DFT results

formula  space group  case  functional  remark  substitution energy [eV]
alpha-GeTe  R3m  Al substituting for Ge, 1 in 16  PBEsol  -  -0.1
Pt3CuAl4  R3  In substituting for Al (next to 1 Cu and 6 Pt), 1 in 16  PBEsol  -  1.5
SrSi2  P4132  La substituting for Sr, 1 in 16  optB88-vdW  doubtful: it includes the strain energy of another functional's geometry  0.2
Zr4H7O  P-43m  Hf substituting for Zr, 1 in 8  PET-OMat-S (machine-learned potential)  -  0.2
rutile GeO2  P42/mnm  N substituting for O, 1 in 16  PBE  doubtful: it includes the strain energy of another functional's geometry  4.2
Li  Im-3m  Zr substituting for Li, 1 in 54  PET-OMat-S (machine-learned potential)  -  1.7
trigonal Se (selenium)  P3121, trigonal  substitutional I dopant, 1/27 substitution  r2SCAN+rVV10  doubtful: it includes the strain energy of another functional's geometry  0.9
trigonal Zr6FeTe2  P31m, trigonal  substitutional Se on the Te site, 1/6 substitution  r2SCAN  -  -0.6
hexagonal ordered Mo0.5W0.5Se2  P-6m2, hexagonal  substitutional As on the Se site (next to 3 Mo), 1/16 substitution  MACE-MPA-0+D3(BJ) (machine-learned potential)  -  1.3
tetragonal MgPd6Au  P4/mmm, tetragonal  substitutional Fe on the Pd site (next to 4 Au and 8 Pd), 1/24 substitution  PET-OMat-S (machine-learned potential)  -  0.1
half-Heusler TaRuSb  -  substitutional vanadium on the Ta site, 1/8 substitution  SevenNet-l3i5 (machine-learned potential)  -  0.2
HgSO4 (mercuric sulfate)  -  substitutional Al on the Hg site in a sheet, 1/4 substitution  MS2  doubtful: it includes the strain energy of another functional's geometry  -5.2
rhombohedral PbCdTe2  R3m, rhombohedral  substitutional Zn on the Cd site, 1/7 substitution  optB86b-vdW  doubtful: it includes the strain energy of another functional's geometry  -0.2
tetragonal FePtPd2Ni4  P4mm, tetragonal  substitutional Al on the Pt site, 1/4 substitution  r2SCAN  -  -1.5
rhombohedral InGaZnO4 (IGZO)  R3m, rhombohedral  substitutional Ge on the Ga site, 1/4 substitution  MACE-MPA-0 (machine-learned potential)  -  1.2
trigonal ordered Sc0.5Al0.5N  P3m1, trigonal  substitutional C on the N site (site 2 of 6), 1/18 substitution  MACE-MPA-0 (machine-learned potential)  -  4.1
monoclinic Ba3LaAs2  C2/m, monoclinic  substitutional Ag on the As site, 1/10 substitution  PBEsol  -  2.9
rhombohedral CdZnSeTe  R3m, rhombohedral  substitutional Ga on the Zn site, 1/7 substitution  PET-OMat-S+D3(BJ) (machine-learned potential)  -  0.7
wurtzite magnesium telluride  -  substitutional In on the Mg site, 1/18 substitution  PBE  -  1.8
hexagonal ordered W0.5Mo0.5Te2  P-6m2, hexagonal  substitutional Sc on the W site, 1-in-4 doping, with -1.6% equibiaxial strain parallel to (0001)  PET-MAD-S 1.6 (machine-learned potential)  doubtful: it includes the strain energy of another functional's geometry  -1.7
D019 Ti3Ga  P63/mmc, hexagonal  substitutional In on the Ga site, 1/6 substitution  r2SCAN+rVV10  -  0.8
Bi3SbTe6  P1  P substituting for Te (site 1 of 6), 1 in 18  PET-OMat-S+D3(BJ) (machine-learned potential)  -  1.0
triclinic Sb4SeSTe4  P1, triclinic  substitutional Bi on the Te site (site 1 of 4), 1/12 substitution  MACE-MPA-0 (machine-learned potential)  -  0.4
tetragonal Ni3Fe  I4/mmm, tetragonal  substitutional Pt on the Ni site (site 1 of 2), 1/24 substitution  r2SCAN+rVV10  doubtful: it includes the strain energy of another functional's geometry  -0.3